Computed values

Crystal	Case	Theory	Remark	d(O–Hf) [Å]	d(O–W_ads) [Å]
a-HfO<sub>2</sub> with OH coverage of 6.7 nm⁻²	surface O atom (bonded to Hf, and to W of the adsorbate; 0.1 Å above the adsorbate-free surface's top heavy atom) beside reacted WCl6 (split into Cl5W (on Hf and O) and Cl (on Hf)), coverage 0.84 per nm²	r²SCAN+rVV10	one small patch, and a learned potential made the glass; other products may be lower	2.22	1.75